DFT results

the Σ5 (210)[001] symmetric tilt grain boundary in diamond-cubic C was studied in DFT-r2SCAN, where its shortest C-C distance equals 1.49 Å.

Within DFT-r2SCAN, the Σ9 (111)/(-1-15)[1-10] asymmetric tilt grain boundary in rock-salt TiC is found to have a shortest C-C distance of 1.39 Å, a shortest C-Ti distance of 1.98 Å and a shortest Ti-Ti distance of 2.82 Å.